According to PET-OMat-S (machine-learned potential), RuSi (space group P4/nmm) has a formation energy per atom of -0.48 eV per atom. Experiment gives RuSi (phase not stated) a formation enthalpy of -67 kJ/mol, or -0.347 eV/atom (298 K).